Computed values

CH3C(O)2CC(C)O* on Mo(110) by rev-vdW-DF2 (remark: some starts fell apart, so it may be short-lived) → nearest surface Mo distance from adsorbate C 2.05 angstrom, nearest surface Mo distance from adsorbate O 1.97 angstrom, longest C–C bond in the adsorbed species 1.53 angstrom, maximum C–O bond distance in the adsorbate 1.51 angstrom